According to DFT (PBEsol), orthorhombic CdHg2SeTe2 in #44 has a bulk modulus K of 45 GPa.
At the r2SCAN meta-GGA level, a (110)-oriented slab of TiTaWAl (≈12 Å thick, Al → Cu substitution at the outermost Al sites) shows a density of states N(E) averaged over approximately EF ± 0.2 eV of 0.682 states/eV per atom.
According to HSE06 hybrid DFT, Ca3MgIn12 in P4/mmm (remark: doubtful) has a density of states N(E) averaged over approximately EF ± 0.4 eV of 0.418 states/eV per atom.
According to optB88-vdW, B replacing C (5-fold site) in monoclinic magnesium sesquicarbide (Mg2C3) in #12 (1-in-36 replacement) has a calculated maximum gap around the Fermi energy of 1.245 eV and a calculated E_LUMO − E_HOMO of 0.000 eV.
According to r2SCAN meta-GGA, monoclinic CoAu3Cu2Sn6(100) surface in #12 (6.5 Å thick film) has an average nearest-neighbor distance of 2.660 Å, a z_max − z_min of the slab's atomic positions of 5.009 Å and a smallest interatomic separation of 2.569 Å.
According to r2SCAN meta-GGA, a neutral Zn vacancy in MnAgZn in P4/nmm (24-atom cell) has an average outward displacement of the defect's nearest neighbors of -0.060 Å and a greatest distance moved by any host atom of 0.335 Å.
According to DFT-LDA, a two-dimensional crystal of 1T-cobalt diselenide (thickness of 3 layers) has a density of states N(E) averaged over approximately EF ± 0.2 eV of 0.702 states/eV per atom.
According to DFT (PBEsol), a neutral Ir-on-Ni antisite defect (4-fold site) in tetragonal Y2IrNi3As4 in #115 (30-atom cell, chemical potentials of the pure elements) has a formation energy E_f of -0.18 eV.
At the r2SCAN meta-GGA level, Al replacing Zn in monoclinic Cu2ZnSnO4 in #12 (1-in-4 replacement) shows a cell parameter a of 11.71 Å, a b of 3.161 Å, a length of lattice vector c of 5.388 Å, an average distance from the dopant site to its 6 nearest neighbors of 1.945 Å and a per-atom volume change ΔV/V0 of -0.872 %.
At the r2SCAN+D3(BJ)-ATM+SOC level, the neutral H interstitial in monoclinic TiSn2PtS8 in #10 (24-atom cell, chemical potentials of the pure elements) shows a formation energy E_f of 0.16 eV.
According to r2SCAN meta-GGA, hexagonal Zr3PtPd2Zn3(10-10) surface in #189 (12.3 Å thick film) has a calculated band gap of 0.00 eV.
According to r2SCAN meta-GGA, tetragonal HfNbSn(001) surface in #139 (7.6 Å thick film) has an average nearest-neighbor distance of 2.866 Å, a z_max − z_min of the slab's atomic positions of 4.592 Å and a smallest interatomic separation of 2.866 Å.
At the r2SCAN meta-GGA level, W replacing Sc in hexagonal scandium monosulfide (ScS) in #194 (1-in-18 replacement) shows a density of states N(E) averaged over approximately EF ± 0.4 eV of 0.549 states/eV per atom.
At the DFT (PBEsol) level, Cd substituting for Al in Sc2GaAlN4 in P2/m (1 in 4) shows a substitutional energy of 5.25 eV.
At the r2SCAN meta-GGA level, Co substituting for Mn in Mn2Al in I4/mmm (1 in 18) shows a substitutional energy of 0.07 eV.
At the DFT (PBEsol) level, tetragonal Pd4AuZn5(110) surface in #123 (6.1 Å thick film) shows a work function of 4.65 eV.